Simulation summary

monoclinic PdHg2Rb2Br8 (C2/m); r²SCAN+rVV10; dNN(Pd–Br): 2.45 Å; dNN(Hg–Br): 2.48 Å; dNN(Rb–Br): 3.48 Å
BaIr4S8 (C2/m); r2SCAN; dNN(Ir–S): 2.27 Å; dNN(Ba–S): 3.14 Å
1T-TiS2 (P-3m1); r²SCAN+rVV10; dNN(Ti–S): 2.42 Å
cubic SnCo4S8 (F-43m); r2SCAN; dNN(Co–S): 2.21 Å; dNN(Sn–S): 2.41 Å
tetragonal UNa3F8 (I4/mmm); r²SCAN+U; dNN(U–F): 2.19 Å; dNN(Na–F): 2.39 Å
tetragonal VPbO3 (P4mm); r²SCAN+U; dNN(V–O): 1.65 Å; dNN(Pb–O): 2.39 Å
orthorhombic gallium monoxide (Imm2); r2SCAN; dNN(Ga–O): 1.89 Å
2H-tungsten disulfide (P63/mmc); r²SCAN+rVV10; dNN(W–S): 2.41 Å
orthorhombic CdBa2S3 (Pnma); r²SCAN+rVV10; dNN(Cd–S): 2.52 Å; dNN(Ba–S): 3.11 Å
monoclinic ZrSrGeO5 (C2/c); r2SCAN; dNN(Ge–O): 1.76 Å; dNN(Zr–O): 2.01 Å; dNN(Sr–O): 2.39 Å
MgAs4 (P41212); r2SCAN; shortest As–As distance: 2.42 Å; dNN(Mg–As): 2.73 Å
trigonal Ta4Ca5O15 (P-3c1); r2SCAN; dNN(Ta–O): 1.88 Å; dNN(Ca–O): 2.34 Å
β-V2O5P (I41/amd); r²SCAN+U; dNN(P–O): 1.53 Å; dNN(V–O): 2.05 Å
orthorhombic rhodium tetrafluoride (Fdd2); r2SCAN; dNN(Rh–F): 1.83 Å
orthorhombic SnAg2Te2S (Cmc21); r²SCAN+rVV10; dNN(Sn–S): 2.51 Å; dNN(Ag–S): 2.53 Å; dNN(Sn–Te): 2.71 Å
rhombohedral GeSbTe3 (R-3); r²SCAN+rVV10; shortest Ge–Ge distance: 2.40 Å; dNN(Ge–Te): 2.60 Å; dNN(Sb–Te): 3.10 Å